- homogeneous gas-phase protolytic reaction between Ta(CH3O)5 and HCl producing Ta(CH3O)4Cl and CH3OH: r2SCAN-D4//ωB97X-D3(BJ) (remark: the same calculation in ωB97M-V missed its lab check on activation energies; the saddle lies below the separated products) activation enthalpy at 298 K (from separated reactants, singlet path) -36.9 kJ/mol
- the gas-phase oxidative addition Ir(MeCp) + H2S → IrH(MeCp)(SH): PBE0-D3(BJ)//ωB97X-D3(BJ) (remark: the same calculation in ωB97M-V missed its lab check on activation energies; strong spin-orbit coupling is left out) activation enthalpy at 298 K (from separated reactants, triplet path) -150.9 kJ/mol
- homogeneous gas-phase protolytic reaction between HfF3I and HI producing HfF2I2 and HF: ωB97M-V//ωB97X-D3(BJ) (remark: this method missed its lab check on activation energies; the saddle lies below the separated products) activation enthalpy at 298 K (from separated reactants, singlet path) 34.5 kJ/mol
- gas-phase abstraction Rh(EtCp)(cod) + CH3 → Rh(cyclo[C(CH2CH2)CHCHCHCH])(cod) + CH4, cod: 1,5-cyclooctadiene: PBE0-D3(BJ)//ωB97X-D3(BJ) (remark: the same calculation in ωB97M-V missed its lab check on activation energies) activation enthalpy at 298 K (from separated reactants, doublet path) 39.4 kJ/mol